crystal	symmetry	case	theory	product of bulk resistivity and electron mean free path for current along a, with constant mean free path [×10⁻¹⁶ Ω m²]	product of bulk resistivity and electron mean free path for current along c, with constant mean free path [×10⁻¹⁶ Ω m²]	ρλ product (constant mean free path, from the direction-averaged conductivity) [×10⁻¹⁶ Ω m²]
ScRu2	P63/mmc	r2SCAN structure	HSE06 hybrid DFT	15.8	6.89	11.0